Computed values

Task: estimate the LAK result for HfZr₇C₄P (R3m) (remark: doubtful: it includes the strain energy of another functional's geometry).
Answer: formation energy -0.87 eV/atom

Q: What does rVV10 give for C₁₄H₄S₁₂ (P2₁)?
A: The formation energy is 0.20 eV/atom.

Task: estimate the DFT-PBEsol result for BiGaSO6 (P312) (remark: doubtful: two programs disagree under PBEsol).
Answer: formation energy -1.34 eV/atom

Q: What does N12 give for Rh₆MnCuGa₈ (I4/mmm) (remark: doubtful: it includes the strain energy of another functional's geometry)?
A: The formation energy is -0.65 eV/atom.

Q: What does DFT-PBEsol give for SrScF5 (Immm)?
A: The formation energy is -3.92 eV/atom.

Q: What does OFR2 give for Mg₂Al (Cmcm)?
A: The formation energy is 0.03 eV/atom.

Task: estimate the DFT-r2SCAN result for WCoNi₂Ge₂ (P4mm).
Answer: formation energy 0.05 eV/atom

Q: What does DFT-r2SCAN give for TiCuFeAl (F4̄3m)?
A: The formation energy is -0.22 eV/atom.

Task: estimate the DFT-PBEsol result for CrNi₂Al₃ (P4/mmm) (remark: not the ground state).
Answer: formation energy -0.43 eV/atom

Q: What does DFT-PBEsol give for In₂PSb (Pmc2₁)?
A: The formation energy is -0.10 eV/atom.

Task: estimate the MACE-MPA-0+D3(BJ) (machine-learned potential) result for AgBGeO₄ (I4̄).
Answer: formation energy -1.70 eV/atom

Task: estimate the MACE-MPA-0 (machine-learned potential) result for CdB₂O₄ (Cccm).
Answer: formation energy -2.08 eV/atom

Task: estimate the DFT-r2SCAN result for Zn₆S₄SeTe (P3m1).
Answer: formation energy -0.84 eV/atom

Task: estimate the BLYP result for Zr3Ti3Pb2 (P-6m2) (remark: doubtful: it includes the strain energy of another functional's geometry).
Answer: formation energy 0.03 eV/atom

Q: What does DFT-HSE06 give for TaNb₃Co₂Si₄ (Cm)?
A: The formation energy is -0.65 eV/atom.

Q: What does DFT-r2SCAN give for LaMn₂ (Fd3̄m) (remark: not the ground state)?
A: The formation energy is 0.15 eV/atom.

Task: estimate the DFT-r2SCAN result for V₂CoGa (Immm).
Answer: formation energy -0.20 eV/atom

Task: estimate the PET-MAD-S 1.6 (machine-learned potential) result for HfIrIn₅ (P4/mmm).
Answer: formation energy -0.24 eV/atom

Task: estimate the DFT-r2SCAN result for BiIrF₆ (R3̄).
Answer: formation energy -2.02 eV/atom

Q: What does DFT-PBEsol give for LuNi₂TaO₆ (R3)?
A: The formation energy is -2.17 eV/atom.

Q: What does DFT-r2SCAN give for PbGe₃Te₄ (Pm3̄m)?
A: The formation energy is -0.06 eV/atom.

Q: What does SCAN give for MnGa₂Al₆ (P6̄2m) (remark: doubtful: it includes the strain energy of another functional's geometry)?
A: The formation energy is -0.08 eV/atom.

Task: estimate the DFT (LDA) result for Li₂MoF₆ (P312) (remark: doubtful: it includes the strain energy of another functional's geometry).
Answer: formation energy -2.83 eV/atom

Q: What does DFT-r2SCAN give for WCo₇ (I4/mmm) (remark: doubtful: it includes the strain energy of another functional's geometry)?
A: The formation energy is 0.12 eV/atom.